Calculated properties

LDA run on Mg2Cu4SiGeSe3S5 (Cm, #8) (remark: doubtful: it includes the strain energy of another functional's geometry) finished: excess enthalpy over a mechanical mixture of Amm2 Cu4Mg2SiGeS8 and Amm2 Cu4Mg2SiGeSe8 = 3.802 meV per atom
HSE06 run on Cu4Mg2SiGeSe7S (Pm) finished: excess enthalpy over a mechanical mixture of Amm2 Cu4Mg2SiGeS8 and Amm2 Cu4Mg2SiGeSe8 = 0.838 meV per atom